At the hybrid DFT (HSE06) level, a C dangling bond (backed by three Si) near the interface of SiO2 on the polar faces of 4H-SiC (0.8 Å into the 4H-SiC from interface 2, the C face, (000-1), of 4H-SiC against SiO2, total charge +1, reaction: among the atoms of C-H + H in a bond of the channel, a step that breaks C-H and Si-H and forms C-H and C-Si) (remark: one path at one site in one model; the reactants have a lower arrangement; this method missed its lab check) shows an energy of the initial state relative to the neutral dangling bond alone, H2 in the gas and a hole at the valence edge of 4H-SiC of -1.69 eV.